formula & symmetry & case & method & remark & result \\
\hline
bare TiN(100) & - & ordered monolayer of the phosphonic acid C6H2F5O3P (R-PO(OH)2 → RPO3H* + ½ H2, R = pentafluorophenyl), 3.74 molecules per nm², 2 per cell & BEEF-vdW on rev-vdW-DF2 geometries & not checked against measurements & per-molecule reaction energy ΔE$_{r}$ (from the uncoated surface and gaseous reactant, ΔE$_{r}$ < 0 favorable) -2.89 eV; substrate work function before coating 3.15 eV \\
third transition state in the aqueous oxidation of the Si-H bond of SiF3-H by H2O2 with F⁻ & - & 3 further explicit waters, etchant at 1 mol/L, its parts already together, multistep oxidation; at this point: Si-O breaks & ωB97M-V/SMD//B3LYP-D4 & - & Si-H WBO (bond to leaving group) 0.79; IAO-derived charge of the silicon center 1.76 e; IAO charge q(H) of the leaving atom -0.25 e \\
monoclinic zirconia & - & yttrium-silicon pair ($\mathrm{Y_{Zr}}$–$\mathrm{Si_{Zr}}$), charge 0, spin 1/2, about C1 symmetry, nucleus: Zr with 7 O at 2.05 to 2.27 Å, 2.27 Å from the atom with the most spin & DD-PBE0 on HSE06 geometries & a lower, rearranged state exists & ⁹¹Zr nuclear quadrupole coupling constant (NQCC) -27.2 MHz; local spin population from Voronoi analysis -0.006 electrons \\
2H-WSe2 (P63/mmc) with O on 2.08% of the Se sites (6.7×10²⁰ cm⁻³) & - & bulk layered crystal, periodic array of neutral dopants, at the undoped r2SCAN+rVV10 lattice, no spin-orbit coupling & LAK on r2SCAN+rVV10 geometries & not checked against measurements & ΔE$_{VBM}$ (doped minus undoped, host cores aligned) 0.039 eV; VBM spectral weight 97 %; O-projected weight of the valence-band edge 1.2 %; ΔE$_{CBM}$ (doped minus undoped, host cores aligned) 0.038 eV; retained spectral weight at the conduction band minimum (CBM) 96 %; O contribution to the conduction band minimum 0.3 % \\
TiSi2 & Cmcm & V on Si's site, the lowest of the inequivalent sites & r²SCAN & - & partial charge on vanadium from Bader analysis 0.55 e; μ(V) 0.46 Bohr magnetons; trace of the relaxation volume tensor 3.3 Å3; minimum V-Si distance 2.54 Å; minimum V-Ti distance 2.61 Å \\
five-coordinate site of ScF$_{3}$(100) & - & reaction Sc* + 3 F* + 3 NH3(g) → Sc vacancy + Sc(NH2)3(g) + 3 HF(g) at a top Sc atom (originally bonded to 5 F), in-plane supercell area: 1.62 nm2 & RPBE//r2SCAN+rVV10 & r2SCAN+rVV10 missed its lab check on which materials etch; includes a rearrangement of the surface; the vacancy's form may be peculiar to r2SCAN+rVV10 & overall energy of reaction per atom etched 8.74 eV \\
hydroxylated α-Al$_{2}$O$_{3}$(0001) with a bridging OH density of 15.3 nm⁻² & - & band of the symmetric C-H stretch of CH3 bonded to Si (2 modes per cell) at the reacting site after the step O-H* + O-SiMe2(NMe2)* → (O)2SiMe2* + HNMe2 (earlier: SiMe2(NMe2)2 binds at O-H and loses NMe2 as HNMe2), slab model with a cell area of 1.4 nm² & r2SCAN+rVV10 & such values missed their lab check in r2SCAN+rVV10; the product may have lower forms & ω$_{harm}$ (lowest mode of the band) 3001 1/cm; harmonic wavenumber of the highest mode in the band 3008 1/cm \\
bare Ru(0001) surface & - & band of the antisymmetric deformation of CH3 bonded to N (the higher in wavenumber of 2 such; one mode per cell) at the reacting site after the step NMe2* → MeN=CH2* + H* (earlier: NMe2 is adsorbed alone), slab model with a cell area of 1.0 nm² & r2SCAN+rVV10 & not checked against measurements; the product may have lower forms & infrared intensity per cell for polarization perpendicular to the surface 3.7 km/mol \\
trinickel silicide & Pm$\bar{3}$m & Na solute, rich limits from the elemental reference phases or the onset of spontaneous vacancy formation, neglecting secondary compound phases & RPBE on r2SCAN geometries & not checked against measurements & equilibrium E$_{a}$ for interstitial diffusion from the ground-state site, Ni-rich 4.96 eV; equilibrium E$_{a}$ for interstitial diffusion from the ground-state site, Si-rich 4.74 eV \\
4H-silicon carbide & - & magnesium-chlorine pair ($\mathrm{Mg_{Si}}$–$\mathrm{Cl_{C}}$), most stable configuration of each charge state & DD-r2SCAN & not checked against measurements & charge-state +1 relaxation volume, Fermi level pinned to the valence band edge 15.4 Å3; relaxation volume for q = +1, E$_{F}$ at the CBM 15.8 Å3; strain derivative of the defect formation energy, dE_f/dε, for biaxial tension in the (001) plane, q = +1, E$_{F}$ at the VBM -429 meV/%; strain sensitivity of the defect formation energy under [100] uniaxial tensile stress, signed minimum over orientations (q = +1, Fermi level at VBM) -216 meV/%; strain coefficient of the formation energy (tension positive) for uniaxial loading along [100] with free lateral relaxation, most positive over orientations, charge +1, Fermi level at E$_{V}$ -149 meV/% \\
Ga$_{2}$SSe$_{2}$ quintuple layer of α-In$_{2}$Se$_{3}$ type (Se-Ga-S-Ga-Se from the top) & - & second-lowest form kept from a search in a 1×1 cell, on the polar form's lattice, space group P1 & r2SCAN+rVV10 & not checked against measurements; only roughly relaxed, and may have returned to the polar or another known form & energy relative to the polar phase 21.00 meV per 5-atom cell; magnitude of ΔV across it 0.13 V; vertical centre-to-centre distance between the highest and lowest atoms 6.25 Å \\
Rh_5 cluster on α-cristobalite SiO$_{2}$(101) with 4.9 single silanols per nm² & - & lowest-energy structure found, unreacted with the surface & r2SCAN+rVV10 & this method missed its lab check; may include a change of the surface itself; the intact adatom is only metastable; rests on an intact structure that is metastable against reacting with the surface & cluster binding energy per atom vs. separated adatoms on the surface (positive = bound) 1.69 eV; energy to remove one atom from the cluster as an isolated adatom 2.39 eV \\
bare GaAs(111)B-(2×2) & - & neutral Be atom on Ga's site, 1.66 nm² simulation cell & rev-vdW-DF2//r2SCAN+rVV10 & r2SCAN+rVV10 missed its lab check & E$_{seg}$(6→2), negative = favourable 0.02 eV; segregation energy from layer 6 to layer 4, negative if favorable 0.06 eV \\
monoclinic HfO2 & P21/c & Zr on Hf's site next to a vacancy of O, charge +1, spin 1/2, on the O site with 3 Hf at a mean 2.08 Å, about C1 symmetry, nucleus: O with 4 Hf at 2.11 to 2.31 Å, 4.39 Å from the atom with the most spin & r2SCAN on HSE06 geometries & in a test radical the isotropic part was over 25% off the all-electron value & ¹⁷O hyperfine coupling (A$_{xx}$ + A$_{yy}$ + A$_{zz}$)/3 -15.2 MHz; anisotropic ¹⁷O hyperfine coupling constant b (A∥ = a + 2b) -4.49 MHz \\
IGZO & P2/m & nitrogen-nitrogen pair ($\mathrm{N_{O}}$–$\mathrm{N_{O}}$), Ga and Zn ordered in rows, charge -1, spin 1/2, on the O site with 2 Ga and 2 Zn at a mean 2.03 Å and the O site with 2 Ga and 2 Zn at a mean 2.03 Å, about C1 symmetry, nucleus: Ga with 2 N at 1.87 to 1.94 Å and 2 O at 1.90 to 1.98 Å, 1.94 Å from the atom with the most spin & DD-PBE0 on HSE06 geometries & - & ⁶⁹Ga quadrupole coupling constant -40.8 MHz; local spin population from Voronoi analysis -0.006 electrons \\
c-CH$_{2}$CH$_{2}$CH$_{2}$CH$_{2}$CH$_{2}$CH$_{2}$/Rh(100) & - & - & detailed balance with unit sticking on rev-vdW-DF2 & this method missed its lab check on binding energies & log10(k$_{des}$/s⁻¹) at 200 °C 7.4; log10(k$_{des}$/s⁻¹) at 300 °C 8.7; log10(k$_{des}$/s⁻¹) at 400 °C 9.6 \\
diamond cubic silicon & Fd$\bar{3}$m & indium-aluminum pair ($\mathrm{In_{Si}}$–$\mathrm{Al_{Si}}$), total spin moment of 0 μB in the 0 charge state and 1 μB in the -1 charge state & HISS + one-dimensional multiphonon theory with HSE06 coupling & from an extrapolated curve; such values missed their lab check badly, and real capture can be far faster & electron capture cross-section σ$_{n}$ at 300 K via direct multiphonon emission, defect charge q = 0 before capture 2.1e-17 cm² \\
molybdenum & Im$\bar{3}$m & germanium atoms randomly occupying molybdenum lattice sites, N$_{defects}$/N$_{sites}$ = 12.0/100 & PBEsol & - & closest Ge···Ge contact 2.71 Å; closest Ge···Mo contact 2.61 Å; closest Mo···Mo contact 2.60 Å \\
CuAu-type In$_{0.5}$Ga$_{0.5}$As & - & iron atom occupying a gallium lattice site ($\mathrm{Fe_{Ga}}$), total spin moment of 5 μB in the 0 charge state and 4 μB in the -1 charge state & DD-r2SCAN & - & configuration-coordinate difference ΔQ between the q = 0 and q = -1 equilibrium geometries 1.32 amu^½ Å; largest atom displacement on changing charge state, 0/-1 0.03 Å \\
Ge at the coincidence interface of Mo(110) with Ru(0001) & - & one solute atom per 1.05 nm², matched at 15:16 surface cells, rotated by 24.7°, Ru strained by 3% and 0.9% & r²SCAN & not checked against measurements; an idealized interface, with no sites tried inside the Ru & surface segregation energy, substitutional solute in bulk Mo to the Mo fracture surface, negative if bound -1.66 eV \\
1L-GeSe in the SnS-type phase & - & at +4% strain along the armchair axis with the other axis held, in a form that is relaxed from a start with the two planes slid opposite ways, and the metals close together between the chalcogens, on the polar form's lattice & r²SCAN & not checked against measurements & energy referenced to the polar state 4.34 meV per 4-atom cell \\
aluminum and tungsten co-doped tetragonal-phase HfO$_{2}$ (P42/nmc), at 12.5% and 6.25% of cation sites, respectively & - & fully relaxed, single Hf$_{26}$Al$_{4}$W$_{2}$O$_{64}$ SQS & LDA & not checked against measurements; the tetragonal cell is distorted, and is tetragonal only on average & minimum pseudocubic lattice parameter 4.968 Å; second-longest pseudocubic lattice parameter 4.984 Å; max(a$_{pc}$, b$_{pc}$, c$_{pc}$) 5.128 Å \\
reaction Ni(Cp)* → Ni* + (Cp)* on Ni/Si-terminated NiSi(111) precovered with 10.4 O per nm² & - & periodic surface cell of 1.16 square nanometres & rev-vdW-DF2 & this method missed its lab check on clean surfaces' barriers; the surface itself rearranges; the layer rearranges into a lower form than its reference; an adsorbed state may be short-lived; the layer has a lower arrangement that the search missed; the saddle has no imaginary mode on a rigid slab; counts from the reactant's rearranged layer; the top may be too high, as its layer is in a higher form than the reactant's; the search may have missed a lower arrangement of the layer; may include a further rebuilding of the surface & activation barrier relative to the adsorbed reactant 0.22 eV \\
pristine p(2×2)-reconstructed Ge(100) with buckled dimers & - & N atom (bonded to 2 C and Zr, and to Ge of the surface; one of 2 alike) of intact adsorbed ZrCp(NMe2)3, coverage = 0.78/nm2 & r2SCAN ΔSCF on r2SCAN+rVV10 geometries & not checked against measurements & N 1s core-level shift (CLS) vs. gas-phase CpZr(NMe2)3 N bonded to 2 C and Zr, mean of 3 alike atoms 1.36 eV; initial-state part of the N 1s shift (relative to N bonded to 2 C and Zr in gaseous ZrCp(NMe2)3, a mean over 3 such atoms) 3.23 eV; final-state (screening) part of the N 1s shift (relative to N bonded to 2 C and Zr in gaseous ZrCp(NMe2)3, a mean over 3 such atoms) -1.87 eV \\
near-interfacial H_i defect in a heterostructure of HfO$_{2}$/SiO$_{2}$ on Si$_{0.75}$Ge$_{0.25}$(001) epitaxially strained to Si & - & 0.1 Å into the Si0.75Ge0.25 from interface 1, the upper (001) face of Si0.75Ge0.25 against SiO2, bonded to 1 Ge + 1 Si at charge +1, bonded to 1 Si at charge -1 & HSE06 & one site in one model & net spin magnetic moment in charge state +1 0.00 Bohr magnetons; shortest bond length of the H atom, to Si, charge state +1 1.591 Å; IAO partial charge on H (charge state +1) -0.15 e \\
tetragonal strontium titanate & - & iridium atom occupying a titanium lattice site ($\mathrm{Ir_{Ti}}$), total spin moment of 1 μB in the 0 charge state and 0 μB in the -1 charge state & HISS & depends on the cell's size; may include a distortion of the host itself; such values missed their lab check & vertical PL energy, conduction band electron captured by the defect at q = 0 0.81 eV; vertical optical transition energy for electron ionization at q = -1 2.61 eV; E$_{em}$^vert (h⁺ capture, initial q = -1) 1.44 eV; Franck-Condon photoionization energy for hole release from charge 0 3.25 eV \\
Ta$_{4}$N$_{5}$ & I4/m & F bound to the Ta vacancy & r²SCAN & not checked against measurements & log₁₀(N$_{vac}$/N$_{host}$) for a trapped F fraction of 0.5 at T = 100 °C -13.6; log₁₀(N$_{vac}$/N$_{host}$) for a trapped F fraction of 0.5 at T = 400 °C -7.7; log₁₀(N$_{vac}$/N$_{host}$) for a trapped F fraction of 0.5 at T = 800 °C -4.9 \\
cubic diamond (carbon) & - & germanium-beryllium pair ($\mathrm{Ge_{C}}$–$\mathrm{Be_{C}}$), charge -1, spin 1/2, about C3v symmetry, nucleus: C with 4 C at 1.53 to 1.55 Å, 4.95 Å from the atom with the most spin, mean of 3 alike & PBEsol on HSE06 geometries & - & A$_{iso}$(¹³C) 18.1 MHz; ¹³C anisotropic hyperfine parameter b (A∥ = a + 2b) 1.92 MHz; local spin population from Voronoi analysis 0.016 electrons \\
splitting of chemisorbed SiI$_{2}$ into adsorbed SiI and an iodine adatom on Si-terminated Mo$_{5}$Si$_{3}$(110) & - & - & rev-vdW-DF2 & - & d$_{TS}$(Si-I), breaking bond 2.77 Å; magnitude of the TS imaginary frequency with the slab atoms held fixed 39 1/cm; Q$_{ads}$^TS (Bader, net) -0.32 e; zero-point energy correction to the forward activation energy -0.01 eV \\
P at the coincidence boundary between Ru (0001) and WC-prototype TaN (0001) terminated by N & - & areal solute density 1/1.01 nm⁻², commensurate 16:13 surface cells, θ = 13.9°, ε(TaN) = 2.2%, 2.2% & PBEsol & not checked against measurements; an idealized interface, with no sites tried inside the TaN & solute segregation energy to the lowest-energy site from a substitutional site in bulk Ru (negative if bound) -0.78 eV \\
a-InGaO (In:Ga = 2:1) & - & O atom (bonded to 2 In and 2 Ga; 3.05 Å from the defect) at interstitial H (charge -1; as H on metal; nearest metals Ga at 1.7 Å, In at 1.9 Å, In at 2.9 Å, In at 3.2 Å and Ga at 3.6 Å) & r²SCAN & such values missed their lab check; a learned potential made the glass; usually not the lowest form at this charge & NQCC C_Q for ¹⁷O -1.87 MHz; EFG asymmetry parameter η 0.74 \\
HF-loaded (4.1 per nm²) GaN(10$\bar{1}$0) with one OH bound to each top Ga and one H bound to each top N & - & in-plane supercell area: 0.99 nm2 & r2SCAN+rVV10 & a rebuilt layer, which a real surface needn't reach; from a provisional projection & avg. ICOHP (Ga–N back bonds, intact), before modification, surface Ga binding 2 added F -5.52 eV; mean ICOHP of remaining gallium–nitrogen back bonds after the modification at surface Ga attached to 2 added F -5.08 eV \\